Calculated properties

Compound & Symmetry & System & Theory & Remark & Result \\
\hline
WAl5 & P6_322 & chlorine displaced off-center from the aluminum lattice site, Al 6g site & DFT-r2SCAN & not checked against measurements & relative formation energy of Cl (most stable site = 0) under extreme Al-rich conditions, at which a native defect forms at no energy cost 1.19 eV; relative formation energy of Cl (most stable site = 0) under extreme W-rich conditions, at which a native defect forms at no energy cost 0.00 eV; relative formation energy of Cl (most stable site = 0) at chemical potentials midway between the two limits 0.00 eV \\
bixbyite In2O3 & Ia-3 & interstitial F, in its lowest form at each charge & DD-r²SCAN & the same atoms are lower as another defect; the supercell may bias an open shell's anisotropy; not checked against measurements & lowest diagonal component of the elastic dipole tensor in its principal axes, for charge state +1 and a Fermi level at the valence band edge (positive if it swells the crystal) 5.6 eV; intermediate principal double-force moment of the defect (elastic dipole, positive = expansive), charge +1, Fermi level at the top of the valence band 11.5 eV; highest elastic dipole principal value for the defect with charge +1, Fermi level at the top of the valence band (expansion positive) 15.9 eV \\
SiHF2_ads → SiHF_ads + F_ads on silicon-terminated NbSi2(10-12) & - & - & harmonic transition-state theory on rev-vdW-DF2 & this method missed its lab check on barriers & log10 of the forward rate constant in s⁻¹ at 200 °C 8.8; log10 of the forward rate constant in s⁻¹ at 300 °C 9.5; log10 of the forward rate constant in s⁻¹ at 400 °C 9.9 \\
loss of iodine to the surface, cyclo[CH(SiI)CHCHCHCH]* → cyclo[CH(Si)CHCHCHCH]* + I*, on Ni-terminated δ-Ni2Si(100) (axes b < a < c) & - & - & harmonic transition-state theory on rev-vdW-DF2 & this method missed its lab check on barriers & log10 of the forward rate constant in s⁻¹ at 200 °C 10.8; log10 of the forward rate constant in s⁻¹ at 300 °C 11.0; log10 of the forward rate constant in s⁻¹ at 400 °C 11.2; log₁₀(k_−1/s⁻¹), reverse step, per site with θ = 1 for each reacting adsorbate, T = 300 °C 3.6 \\
alpha-quartz SiO2 & P3221 & C on O's site, charge 0, spin 1, about C1 symmetry, nucleus: O with 2 Si at 1.61 to 1.62 Å, 2.79 Å from the atom with the most spin & DFT-HSE06 & - & smallest-magnitude principal value of the ¹⁷O hyperfine tensor -0.33 MHz; ¹⁷O principal hyperfine coupling constant (middle by magnitude) 0.67 MHz; principal component of A(¹⁷O) with the largest absolute value -6.36 MHz; core correction A1c to the ¹⁷O Fermi-contact hyperfine coupling 1.94 MHz \\
CoSi2 & Fm-3m & free-standing (100) nanofilm (thickness 0.44 nm), 3 atomic layers, both faces Si-terminated & PBEsol on rescaled r²SCAN geometries & not checked against measurements & per-atom excess energy E_exc vs. bulk (0 K, extra atoms vs. diamond Si) 0.648 eV atom⁻¹; E_excess/A_nominal at 0 K (surplus atoms vs. diamond Si) 1.84 J m⁻² \\
CH3CH2CH3 adsorbed on Si-terminated HfSi(210) (axes b < c < a) & - & - & RPBE//rev-vdW-DF2 & the same calculation in rev-vdW-DF2 missed its lab check & chemisorption or physisorption energy (negative if bound) 0.10 eV; reaction energy of formation from gaseous CH4 and gaseous H2 1.70 eV \\
P substituting for Si at the (011) twin boundary in MnP-type NiSi & - & 3.01 solute atoms per nm² & PBEsol + Landauer transport & the same calculation in r2SCAN missed its lab check on pure metals' clean boundaries; may not be converged & change in specific resistance relative to the clean grain boundary 0.020 fΩ m²; ASR (area-specific resistance) 1.80 fΩ m²; average probability of electron reflection 50.7 %; conductance per area from the Landauer formula 0.2812 ×10¹⁵ S/m² \\
B at the [0001] Σ13 (31-40) symmetric tilt grain boundary in hcp Ru & - & one solute atom per 0.83 nm² & DFT-r2SCAN & this method missed its lab check & E_seg at the most stable segregation site, relative to an interstitial site in bulk Ru (negative if bound) -1.81 eV \\
Σ11 (332) symmetrical tilt grain boundary with a [1-10] tilt axis in body-centered cubic tungsten & - & - & RPBE & the same calculation in r2SCAN missed its lab check & grain-boundary energy, γGB 2.279 J m⁻² \\
Si(100)-(2×1) passivated with one H per dimer atom (two per dimer) at an adsorbed HF coverage of 5.1 per nm² & - & removal of one surface atom as SiF2(g), 1.18 nm² cell & RPBE//r²SCAN+rVV10 & not checked against measurements; a rebuilt layer, which a real surface needn't reach; an upper bound & lowest-energy removal cost among the sites examined, any ligands taken off the surface 1.52 eV \\
reduced-density amorphous InGaZnO4 (ρ = 5.53 g cm⁻³) & - & O atom (bonded to 1 In, 1 Ga and 2 Zn; 3.35 Å from the defect) at an O vacancy holding one H (charge +1; as H on metal; the missing O was bonded to 2 In and 1 Zn; nearest metals In at 1.9 Å, In at 2.0 Å, In at 3.2 Å, Zn at 3.4 Å and In at 3.4 Å) & LAK on r²SCAN geometries & such values missed their lab check; a learned potential made the glass; includes a lasting rearrangement of the glass; the sign means little, as η is near 1 & ¹⁷O quadrupole coupling constant (C_Q) -2.44 MHz \\
Gd-doped m-Hf0.5Zr0.5O2 (P21/c), 12.5 cat% Gd, with 3.12% compensating O vacancies & - & stress-free, one quasi-random Hf14Zr14Gd4O62 cell & r²SCAN+rVV10 & not checked against measurements & shortest lattice parameter of the pseudocubic cell 5.165 angstrom; median of the three pseudocubic lattice parameters 5.231 angstrom; longest pseudocubic axis 5.315 angstrom \\
CH2CCH adsorbed on Co(0001) & - & - & rev-vdW-DF2 & - & shortest C-Co distance (adsorbate C, surface Co) 1.99 angstrom; r_max(C–H), adsorbate-internal bonds 1.10 angstrom; longest carbon-carbon bond length in the adsorbate 1.42 angstrom \\
Ti3AlC(001)/a-HfO2/Ti3AlC(001) stack & - & model's 8 Ti atoms bonded to four Al, one C and one O in the electrode in a stack & PBEsol on r²SCAN geometries & atoms' shifts narrowly missed their lab check; one small model of the interface; the stack's own moments are left out & average initial-state Ti 2p core-electron binding energy shift (ΔCEBE) from the mean line in the electrode interior 0.41 eV; Ti 2p ΔBE (initial state, min) vs. the electrode-interior average 0.10 eV; maximum initial-state Ti 2p core-level shift relative to the mean line inside the electrode 0.66 eV \\
reaction Ni(iPr-dad)* → Ni* + iPr-dad* on Si-terminated NiSi2(111) & - & iPr-dad: 1,4-diisopropyl-1,4-diazabutadiene & rev-vdW-DF2 & this method puts whole depositions too far uphill & reaction energy with each species adsorbed separately -0.31 eV \\
bare RuAl(110) & - & C atom (in C14H17Ru; bonded to H and 2 C, and to 2 Ru of the surface) of reacted Ru(EtCp)2 (split into C14H17Ru (on Al and Ru) and H (on Ru)), coverage 1.00 per nm² & RPBE ΔSCF on r²SCAN+rVV10 geometries & its lab check passed, but had no case like this; other products may be lower & EB(C 1s) (EF = 0, calibrated to one experimental line) 284.67 eV \\
zinc blende GaP & - & P-site Ge, charge -1, no free-carrier scattering, 1e20 defects/cm³ & PBEsol (partly with r²SCAN force constants) + T-matrix and Boltzmann transport & the same calculation in r2SCAN missed its lab check on dopants that give free carriers; the defect's scattering is probably a little low & ⟨τph-def⁻¹⟩ at 0.5 THz 0.0059 ns⁻¹; ⟨τph-def⁻¹⟩ at 1 THz 0.12 ns⁻¹; ⟨τph-def⁻¹⟩ at 1.5 THz 1.1 ns⁻¹; ⟨τph-def⁻¹⟩ at 2 THz 16 ns⁻¹; ⟨τph-def⁻¹⟩ at 3 THz 44 ns⁻¹ \\
Ni interstitial within a freestanding 2H-MoTe2 monolayer & - & - & dielectric-dependent range-separated hybrid r²SCAN & - & q at EF = E_VBM + Eg/2 0.00 e; q_max (stable charge states) 1 e; most negative thermodynamically stable charge -1 e \\
surface reaction Al(N(CH3)2)(acac)(ads) → Al(acac)(ads) + N(CH3)2(ads) on the Al/Rh termination of RhAl(110) & - & acac: acetylacetonate & rev-vdW-DF2 & this method puts whole depositions too far uphill & reaction energy with each species adsorbed separately 0.52 eV \\
the reaction Ir(Cp)* → Ir(cyclo[CCHCHCHCH])* + H* on Ir(111) & - & - & optB88-vdW//rev-vdW-DF2 & the same calculation in rev-vdW-DF2 missed its lab check & activation energy from the adsorbed reactant 1.51 eV \\
fluorinated α-Al2O3(0001), with 15.3 F per nm² & - & ligand transfer F* + TiCl4 → Cl* + TiFCl3, which hands Cl to a top Al atom (originally bonded to 3 O and 3 F), 1.37 nm² cell & HSE06-D3(BJ)//r²SCAN+rVV10 & not checked against measurements; a surface atom is also pulled from its site & reaction energy from the separated reactants to the adsorbed products, before desorption 1.36 eV \\
initially bare InP(110), after adsorbing 8.2 H per nm² & - & removal of one surface atom as InH3(g), 1.47 nm² cell & RPBE//r²SCAN+rVV10 & not checked against measurements; an upper bound & lowest-energy removal cost among the sites examined, any ligands taken off the surface 5.04 eV \\
wurtzite-type ZnO(10-10), clean surface & - & ligand transfer O* + COCl2 → O-COCl* + Cl*, which hands Cl to a top Zn atom (originally bonded to 3 O), 1.34 nm² cell & RPBE//r²SCAN+rVV10 & not checked against measurements & E_ads before reaction (negative = bound) 0.11 eV; reaction energy relative to the separated reactants -1.97 eV \\